Relaxed structures from a DFT study of As on Ga's site in Ga2O3 (C2/m)

They can include metastable forms and reference structures, such as a clean host or a free molecule. Learned potentials proposed many of the starting structures, and made any amorphous part.

A periodic cell (AsGa67O102, charge +1, net moment 1 μB), relaxed in HSE06:
170
Lattice="-3.3507 -4.5598 -11.2842 -1.3888 -12.1593 5.641 -10.8679 6.0797 -5.6454" pbc="T T T"
Ga -13.52 1.517 -15.267
O -13.062 -4.559 -13.494
O -13.067 -1.521 -13.493
O -13.055 1.521 -13.494
Ga -10.171 -0.004 -12.951
Ga -10.172 -3.039 -12.945
O -9.182 -1.519 -12.656
O -9.187 -4.559 -12.645
Ga -13.41 -6.075 -12.338
Ga -13.398 -3.041 -12.336
Ga -13.393 0.001 -12.337
O -11.51 -0.001 -11.651
O -11.519 -6.078 -11.649
O -5.39 -4.565 -11.649
O -11.513 -3.042 -11.646
O -13.579 -7.601 -10.929
O -7.437 -6.085 -10.933
O -13.574 -4.557 -10.93
O -7.44 -3.048 -10.922
O -13.566 -1.52 -10.928
Ga -11.685 -10.643 -10.252
Ga -11.705 -7.598 -10.253
Ga -5.546 -6.082 -10.253
Ga -11.688 -4.554 -10.248
Ga -5.556 -3.052 -10.235
Ga -11.681 -1.523 -10.238
Ga -11.685 1.514 -10.238
O -9.788 -7.6 -9.92
O -3.641 -6.082 -9.912
O -9.769 -4.564 -9.889
O -9.768 -1.529 -9.907
O -9.775 1.51 -9.918
Ga -8.796 -9.112 -9.686
Ga -8.797 -6.087 -9.686
Ga -8.774 -3.042 -9.617
Ga -8.79 -0.007 -9.612
O -12.015 -12.156 -9.084
O -12.031 -9.123 -9.097
O -5.904 -7.601 -9.096
O -12.035 -6.075 -9.096
O -5.913 -4.576 -9.079
O -12.023 -3.043 -9.082
O -5.898 -1.536 -9.074
O -12.023 -0.004 -9.081
O -12.007 3.042 -9.089
O -8.353 -9.035 -7.852
O -8.354 -6.161 -7.852
O -8.327 -12.148 -7.84
O -8.327 -3.05 -7.837
O -8.32 0.004 -7.844
Ga -5.442 -13.679 -7.307
Ga -5.438 -10.642 -7.312
Ga -11.599 -9.142 -7.326
Ga -5.39 -7.6 -7.345
Ga -11.599 -6.056 -7.326
Ga -5.436 -4.56 -7.309
Ga -11.566 -3.034 -7.308
Ga -5.438 -1.526 -7.3
Ga -11.563 0.001 -7.307
Ga -11.559 3.04 -7.311
O -10.583 -7.598 -7.099
O -4.453 -12.159 -7.02
O -10.569 -10.632 -7.027
O -4.446 -9.125 -7.017
O -4.442 -6.076 -7.016
O -10.572 -4.564 -7.026
O -4.449 -3.045 -7.015
O -10.574 -1.519 -7.015
O -10.574 1.52 -7.018
O -10.575 4.561 -7.027
As -8.656 -7.598 -6.76
Ga -8.662 -13.693 -6.69
Ga -2.54 -3.04 -6.691
Ga -8.665 -1.505 -6.686
Ga -8.664 1.524 -6.683
Ga -8.683 -10.693 -6.629
Ga -8.685 -4.504 -6.629
O -6.808 -7.597 -6.086
O -6.78 -13.681 -6.004
O -6.786 -10.632 -6.017
O -12.903 -9.118 -6.012
O -12.906 -6.081 -6.014
O -6.786 -4.566 -6.017
O -6.779 -1.521 -6.002
O -6.776 1.523 -6
O -8.831 -12.179 -5.268
O -2.697 -4.561 -5.283
O -8.834 -3.018 -5.267
O -2.697 -1.521 -5.284
O -8.828 0.006 -5.279
O -8.825 3.044 -5.281
O -8.824 -9.214 -5.248
O -8.826 -5.983 -5.25
Ga -6.937 -12.184 -4.585
Ga -6.94 -9.158 -4.57
Ga -13.069 -7.599 -4.604
Ga -6.94 -6.044 -4.574
Ga -6.934 -3.016 -4.589
Ga -6.941 0.011 -4.591
Ga -6.936 3.042 -4.595
O -5.036 -15.207 -4.269
O -5.031 -12.164 -4.276
O -5.037 -9.12 -4.29
O -11.137 -7.598 -4.32
O -5.037 -6.084 -4.291
O -11.17 -4.546 -4.279
O -5.027 -3.037 -4.277
O -11.169 -1.509 -4.271
O -5.029 0.003 -4.27
O -11.16 1.524 -4.272
Ga -4.049 -13.686 -3.982
Ga -4.045 -10.642 -3.986
Ga -10.19 -9.13 -3.965
Ga -4.042 -7.602 -3.991
Ga -10.194 -6.064 -3.967
Ga -4.045 -4.561 -3.994
Ga -10.185 -3.027 -3.973
Ga -4.039 -1.516 -3.99
Ga -10.171 0.005 -3.983
Ga -10.164 3.04 -3.986
O -7.279 -7.599 -3.472
O -7.272 -10.665 -3.428
O -7.27 -4.535 -3.433
O -7.281 -1.508 -3.435
O -7.279 1.527 -3.434
O -3.583 -13.682 -2.209
O -3.59 -10.642 -2.212
O -9.711 -9.116 -2.203
O -3.593 -7.603 -2.216
O -9.714 -6.078 -2.206
O -3.59 -4.565 -2.219
O -9.715 -3.038 -2.205
O -3.58 -1.518 -2.215
O -3.579 1.519 -2.21
Ga -6.822 -10.647 -1.65
Ga -6.831 -7.599 -1.679
Ga -6.824 -4.55 -1.658
Ga -6.827 -1.515 -1.664
O -5.838 -12.168 -1.369
O -5.842 -9.117 -1.389
O -5.844 -6.079 -1.382
O -11.97 -4.558 -1.381
O -5.834 -3.032 -1.366
Ga -3.93 -12.163 -1.052
Ga -3.929 -9.121 -1.054
Ga -3.927 -6.086 -1.063
Ga -3.917 -3.041 -1.074
Ga -3.923 0 -1.058
Ga -10.057 -7.597 -1.043
Ga -10.061 -4.558 -1.05
O -2.041 -9.118 -0.368
O -8.163 -7.594 -0.371
O -2.042 -6.077 -0.368
O -8.168 -4.559 -0.365
O -2.038 -3.042 -0.375
O -4.09 -4.556 0.346
O -4.091 -10.639 0.356
O -4.093 -7.596 0.355
O -10.221 -6.081 0.356
Ga -2.212 -10.63 1.046
Ga -2.21 -7.594 1.044
Ga -2.197 -4.562 1.029
O -6.413 -9.114 1.37
O -6.415 -6.076 1.388
Ga -5.43 -10.637 1.657
Ga -5.422 -7.599 1.663
O -2.531 -12.16 2.197
O -2.556 -9.112 2.203
O -2.567 -6.067 2.202
Ga -2.087 -12.159 3.977
